{"formula": "amorphous ZrO2 on an amorphous Al2O3 substrate", "case": "Zr atom (bonded to 6 O at 1.96 to 2.24 Å; 2.5 Å from the defect's centre; 0.7 Å into the amorphous ZrO2 from the interface) at an O vacancy (charge +2; 0.9 Å into the amorphous Al2O3 from the interface) in a stack", "xc": "PBEsol ΔSCF on HSE06 geometries", "remark": "atoms' shifts narrowly missed their lab check; one small model of the interface; includes a wider rearrangement of the stack; atoms move off their sites", "core-level Zr 3d binding-energy shift (relative to the mean line inside the amorphous ZrO2 without the defect) [eV]": 0.25, "initial-state part of the Zr 3d shift (relative to the mean line inside the amorphous ZrO2 without the defect) [eV]": 0.12, "final-state (screening) part of the Zr 3d shift (relative to the mean line inside the amorphous ZrO2 without the defect) [eV]": 0.13}
{"formula": "metal-insulator-metal stack (amorphous ZrO2, TiN(001) electrodes, O excess of 5.2 atoms/nm²)", "case": "Zr atom (bonded to 5 O at 2.06 to 2.33 Å and 2 N at 2.09 to 2.73 Å; bonded to the added N; 2.7 Å into the amorphous ZrO2 from the electrode's outer plane) at N on O's site (2.0 Å into the amorphous ZrO2 from the electrode's outer plane) in a stack", "xc": "PBEsol ΔSCF on r2SCAN geometries", "remark": "atoms' shifts narrowly missed their lab check; one small model of the interface", "core-level Zr 3d binding-energy shift (relative to the same atom without the defect) [eV]": -0.40, "initial-state part of the Zr 3d shift (relative to the same atom without the defect) [eV]": -0.38, "final-state (screening) part of the Zr 3d shift (relative to the same atom without the defect) [eV]": -0.02}
{"formula": "hexagonal lanthanum sesquioxide", "case": "Va_La-Zr_La pair, charge -2, atom: Zr with 5 O at 2.00 to 2.17 Å, part of the defect", "xc": "PBEsol ΔSCF on r2SCAN geometries", "remark": "such values missed their lab check, which had only other elements", "core-level Zr 3d binding-energy shift (relative to Zr on La's site at charge +1) [eV]": -0.57}
{"formula": "orthorhombic Hf0.5Zr0.5O2(100)/amorphous SiO2 stack", "case": "Zr atom (bonded to 1 N at 2.02 Å and 7 O at 2.12 to 2.54 Å; bonded to the added N; 1.4 Å into the orthorhombic Hf0.5Zr0.5O2 from the interface) at an O vacancy with added N (charge +1; 0.6 Å into the orthorhombic Hf0.5Zr0.5O2 from the interface) in a stack", "xc": "HSE06 ΔSCF", "remark": "atoms' shifts narrowly missed their lab check; one small model of the interface; the alloy is an ordered stand-in; includes a wider rearrangement of the stack", "core-level Zr 3d binding-energy shift (relative to the mean line inside the orthorhombic Hf0.5Zr0.5O2 without the defect) [eV]": -0.31}